At the GGA-PBEsol level, Ag3NiPd4 (Fmmm) shows a ρ of 11.33 g/cm³, an average distance from each atom to its closest neighbor of 2.695 Å, a length of lattice vector a of 5.498 Å, a unit cell dimension b of 7.825 Å, a c lattice constant of 11.01 Å and an average distance d_avg from Pd to the 12 nearest atoms of 2.756 Å. At the HSE level, a (110)-oriented Cd2OS surface (I-42d) (7.7 Å thick film) shows a specific surface energy of 0.53 J/m². According to HSE, a (100)-oriented RhSnY2 surface (P21/m) (5.8 Å thick film) has a density of states N(E) averaged over approximately EF ± 0.2 eV of 0.608 states/eV per atom. According to MGGAC, the (001) surface of SrIrO4 (C2/c) (5.1 Å film) has a workfunction of 5.32 eV. According to HSE06+BSE, AgH4K3 (Imm2) has an Eb (lowest direct exciton) of 0.768 eV and a first bright exciton energy EX of 2.420 eV. At the BEEF-vdW level, a neutral H interstitial (H_i) in GaSc3Zn2 (P4/mmm) (24-atom cell, chemical potentials of the pure elements) (remark: doubtful: it includes the strain energy of another functional's geometry) shows a formation enthalpy of 0.03 eV. According to r2SCAN+rVV10, ThNiSi (I41md) has a heat of formation of -0.84 eV per atom. At the rVV10 level, a nanosheet of Mn2NiO8 (P-3) (1L) shows a heat of formation of -1.25 eV per atom. According to HSE12s, a nanosheet of HfSSe (C2/c) (2-layer) has an ionisation energy of 6.56 eV. According to HSE, AsO6SbSr (P312) has a calculated direct band gap of 5.296 eV. At the rVV10 level, a nanosheet of Se2Te (C2/m) (1L) shows an ionisation energy of 5.47 eV. According to GGA-PBEsol, a (10-10)-oriented AuPt surface (P63/mmc) (14.5 Å thick film) has a workfunction of 5.59 eV. According to GGA-PBEsol, Ni3Pt (I4/mmm) has a V/N of 11.7 Å³ per atom. According to LAK, CrFrSe2 (R-3m) has a hole effective mass mh* harmonically averaged over directions of 0.561 m0 and a highest spin moment of any atom of 3.228 μ_B. According to r²SCAN, a (100)-oriented MnNi5 surface (Cmmm) (7.0 Å thick film) (remark: doubtful) has a spin polarization P close to the Fermi level of -58.43 %. According to TPSS, Ti2Al5 (I4/mmm) has a density of states N(E) averaged over approximately EF ± 0.4 eV of 0.692 states/eV per atom. According to optB88-vdW, a neutral vacancy on the Cu sublattice (V_Cu) (site 5 of 5) in Cu10InLa (Pmmm) (24-atom cell, chemical potentials of the pure elements) (remark: doubtful: it includes the strain energy of another functional's geometry) has a formation enthalpy of 0.67 eV. According to HSE, a slab cut parallel to the (10-10) plane of GeTi2 (thickness of about 12 Å, with substitution of the outermost Ti by W) (remark: doubtful: this k-mesh is coarse for a metal) has a workfunction of 4.43 eV. At the HSE level, the (11-20) surface of NbWSi2C4 (P3m1) (7.8 Å film) shows a density of states N(E) averaged over approximately EF ± 0.2 eV of 0.176 states/eV per atom. Measurements on undoped ZnSnAs2 (chalcopyrite, I-42d) find a band gap of 0.73 eV (at Γ). According to HSE, Ga substituting for Zn in chalcopyrite ZnSnAs2 (I-42d) (1 in 8) has a calculated largest spacing between adjacent energy levels near the Fermi level of 0.496 eV and a calculated HOMO-LUMO gap of 0.000 eV. According to MGGAC, a slab cut parallel to the (100) plane of Ag4AuIn (thickness ≈ 13 Å, indices referred to the ordered cell, Pd substituted for the outermost Ag) (remark: doubtful) has a density of states N(E) averaged over approximately EF ± 0.2 eV of 0.295 states/eV per atom. According to rMS-RPBEl, a neutral vacancy on the Ir sublattice (V_Ir) in IrNi3Sc2 (R-3m) (simulation box of 24 atoms) has a density of states N(E) averaged over approximately EF ± 0.4 eV of 0.867 states/eV per atom. According to r²SCAN, the (100) surface of beta-WB (Cmcm) (7.9 Å film) has a density of states N(E) averaged over approximately EF ± 0.2 eV of 0.455 states/eV per atom. According to PET-OMat-S (machine-learned potential), Cu2Lu2PbSe6Sr (Amm2) has a heat of formation of -1.26 eV per atom. According to HSE, ZrU3S4Se4 (Pm) has a highest spin moment of any atom of 1.874 μ_B. According to SevenNet-0 (machine-learned potential), B4MoV3 (Pm) has a G_VRH of 97.49 GPa, a modulus of elasticity (Hill average) of 262.0 GPa, a max. Γ phonon freq. (computed cell) of 692.6 1/cm, a ΔH_mix relative to VB (Pnma) and MoB (Pnma) of 16.68 meV atom⁻¹, a ν_VRH of 0.344 and a longitudinal sound velocity vl (polycrystalline) of 8.009 km/s. According to r2SCAN+SOC, AgHfPd6 (P4/mmm) has a density of states N(E) averaged over approximately EF ± 0.4 eV of 0.738 states/eV per atom. At the MACE-MPA-0 (machine-learned potential) level, GeSi6Sn5 (P1) shows a V/N of 23.4 Å³ per atom. At the HSE level, a (100)-oriented NNbO3Zr surface (P21) (5.0 Å thick film) shows a specific surface energy of 1.12 J/m². According to r2SCAN+SOC, a neutral Pd antisite on the Ca site (Pd_Ca) in Ca2PdPt3Si4 (C222) (simulation box of 30 atoms) has a density of states N(E) averaged over approximately EF ± 0.4 eV of 0.404 states/eV per atom. According to HSE, an O-for-N substitution (O_N) (site 3 of 4) in Hf3N8Ti5 (R-3m) (4.17% O doping) has a density of states N(E) averaged over approximately EF ± 0.4 eV of 0.292 states/eV per atom. According to BLYP+D3(BJ), Ga8S7Se (Cm) (remark: doubtful: it includes the strain energy of another functional's geometry) has a heat of formation of -0.79 eV per atom.